First-principles data

* CaBi3 [P63/mmc]: r2SCAN magnetic moment 0.00 μB/atom